{"compound": "SnCSi6", "space_group": "R3m, rhombohedral", "system": "+1% biaxial strain in the (0001) plane", "method": "GFN1-xTB (tight binding)", "theoretical bandgap [eV]": 0.00}
{"compound": "KInP2S7", "space_group": "C2, monoclinic", "method": "HSE06@PBE", "theoretical bandgap [eV]": 3.13}
{"compound": "berthierite (FeSb2S4)", "space_group": "Pnma", "system": "+1.2% biaxial strain in the (001) plane", "method": "GGA-PBEsol", "theoretical bandgap [eV]": 0.16}
{"compound": "Ga7AlP3As5", "space_group": "Cm, monoclinic", "system": "-0.8% biaxial strain in the (001) plane", "method": "r2SCAN+D3(BJ)", "theoretical bandgap [eV]": 1.46}
{"compound": "GeTi3O8", "space_group": "Cmmm, orthorhombic", "method": "GGA-PBE", "theoretical bandgap [eV]": 1.47}
{"compound": "Bi2Sb2S3Te3", "space_group": "R3m, rhombohedral", "system": "+3% biaxial strain in the (001) plane", "method": "HSE06", "remark": "doubtful: the step to a band edge, which was taken from another method's bands, may not hold here", "theoretical bandgap [eV]": 0.41}
{"compound": "GaTeCl", "system": "ultrathin sheet", "method": "GGA-PBE", "theoretical bandgap [eV]": 2.30}
{"compound": "WMo3S7Se", "space_group": "P3m1", "system": "+1% biaxial strain in the (0001) plane", "method": "vdW-DF-C09", "theoretical bandgap [eV]": 0.42}
{"compound": "VW3Ge2Si6", "space_group": "Cm", "system": "-2% biaxial strain in the (100) plane", "method": "GGA-PBEsol", "theoretical bandgap [eV]": 0.00}
{"compound": "ScInN2", "space_group": "R-3m, rhombohedral", "method": "HSE06", "theoretical bandgap [eV]": 3.12}
{"compound": "CoPdGe2", "space_group": "Pmn21", "method": "GGA-PBE", "theoretical bandgap [eV]": 0.00}
{"compound": "TiTa2CN2", "space_group": "P-6m2, hexagonal", "system": "on the lattice of TiW2CN2", "method": "GGA-PBEsol", "theoretical bandgap [eV]": 0.00}
{"compound": "SnSi7C8", "space_group": "P3m1, trigonal", "method": "HSE06@PBE", "theoretical bandgap [eV]": 1.76}
{"compound": "ZrSi3O8", "space_group": "Fmm2, orthorhombic", "method": "HSE06@PBE", "theoretical bandgap [eV]": 6.51}
{"compound": "SrLaFe2O6", "space_group": "P4/mmm, tetragonal", "system": "spins ferromagnetic", "method": "r²SCAN", "theoretical bandgap [eV]": 0.00}
{"compound": "FeCo6Pt", "space_group": "P4/mmm, tetragonal", "system": "+1.5% biaxial strain in the (110) plane, other dimensions held", "method": "revPBE", "theoretical bandgap [eV]": 0.00}